DFT results

AlBa<sub>3</sub>O<sub>4</sub>F (space group Pnma, No. 62) by r2SCAN meta-GGA → energy above the convex hull 0.0 meV atom⁻¹, cohesive energy 5.73 eV per atom, calculated density 5.62 g/cm³